At the r²SCAN level, CaIrO3 [C2/m] shows a shear modulus G of 59 GPa and an elastic modulus of 153 GPa.